We ran DFT-HSE06 on an interstitial H atom (Hᵢ) in CuAu-I Ga₀.₅Al₀.₅As and found that its (+/−) charge transition level above the VBM is 0.90 eV and its (+/−) charge transition level below the CBM is 0.94 eV.
When As on the Ge site (As_{Ge}) in Au1 Ge4 Rb3 (Pmmn, #59) (site 4f at 0.55 0.25 0.56) is calculated with DD-RSH-CAM (remark: further charges may be stable), the (+/0) charge transition level above the VBM is 1.46 eV and the (+/0) charge transition level below the CBM is 0.06 eV.
When an O self-interstitial (Oᵢ) in double perovskite NaCa₂IO₆ is calculated with r²SCAN with HSE06 band edges, the (2+/+) charge transition level above the VBM is 0.45 eV, the (2+/+) charge transition level below the CBM is 4.44 eV, the (+/0) charge transition level above the VBM is 1.40 eV, the (+/0) charge transition level below the CBM is 3.49 eV, the (0/−) charge transition level above the VBM is 3.86 eV and the (0/−) charge transition level below the CBM is 1.03 eV.
When an interstitial H atom (Hᵢ) in C40 chromium disilicide is calculated with r²SCAN with HSE06 band edges, the (+/0) charge transition level above the VBM is 0.94 eV and the (+/0) charge transition level below the CBM is 0.43 eV.
We ran r²SCAN with HSE06 band edges on F on the Se site (F_{Se}) in Bi1 Co1 Se1 (P2₁3, #198) and found that its (+/0) charge transition level above the VBM is 0.79 eV and its (+/0) charge transition level below the CBM is 0.04 eV.
When N on O's site in MgCdO2 (Cm) (site 2a at 0.31 0 0.46) is calculated with DFT-HSE06, the (+/0) charge transition level above the VBM is 0.73 eV, the (+/0) charge transition level below the CBM is 1.70 eV, the (0/−) charge transition level above the VBM is 2.09 eV and the (0/−) charge transition level below the CBM is 0.33 eV.
We ran r²SCAN with HSE06 band edges on Si on the Al site (Si_{Al}) in beta-Ca₃Al₂N₄ and found that its (+/0) charge transition level above the VBM is 3.69 eV and its (+/0) charge transition level below the CBM is 0.06 eV.
When a missing Ta atom (v_{Ta}) in Li5 O5 Ta1 (C2/m, #12) is calculated with r²SCAN with HSE06 band edges (remark: further charges may be stable), the (4−/5−) charge transition level above the VBM is 3.79 eV and the (4−/5−) charge transition level below the CBM is 1.58 eV.